At the binary-encounter-Bethe (BEB) theory on G0W0 levels//ωB97X-D3(BJ) level, gaseous GeHF (name: fluorogermylene) (remark: not checked against measurements) shows a rate coefficient for ionization by electron impact (Maxwell–Boltzmann distribution, k_BT_e = 2 eV) of 1.6e-16 m³/s, a rate coefficient for ionization by electron impact (Maxwell–Boltzmann distribution, k_BT_e = 3 eV) of 1.2e-15 m³/s, a rate coefficient for ionization by electron impact (Maxwell–Boltzmann distribution, k_BT_e = 5 eV) of 7.3e-15 m³/s and a rate coefficient for ionization by electron impact (Maxwell–Boltzmann distribution, k_BT_e = 10 eV) of 3.6e-14 m³/s.
At the TASK level, Fe on Ga's site near the interface of amorphous HfO2 on amorphous InGaZnO4 (2.9 Å into the amorphous InGaZnO4 from interface 1) (remark: one site in one model; shallow levels aren't counted) shows a q(E_F = E_VBM), a-InGaZnO4 of 1 e and a stable charge state at the CBM of amorphous InGaZnO4 of 0.00 e.
According to DFT-HSE06, Y on Hf's site next to Y on Hf's site in HfSiO4 in I41/amd (charge 0, spin 1, about C2h symmetry, nucleus: O with 1 Si at 1.68 Å and 2 Y at 2.35 to 2.45 Å, with the most spin, mean of 2 alike) has a ¹⁷O A_iso of -21.7 MHz, an anisotropic ¹⁷O hyperfine coupling constant b (A∥ = a + 2b) of -58.5 MHz, a nuclear quadrupole coupling constant of ¹⁷O of -13.3 MHz, a η_EFG of 0.46, a net spin within the atom's Voronoi cell of 0.778 electrons and a s-orbital spin population in the atom's PAW sphere of 0.011 electrons.
According to PBEsol + Kubo-Greenwood, random substitution of tantalum by zinc in Ta in Im-3m, cubic (12.0 per 100 lattice sites, atoms at rest, averaged over directions) has a residual (zero-temperature) resistivity of 57.1 μΩ cm and a ρ_res/c (c = defect concentration) of 4.8 μΩ cm per % of sites.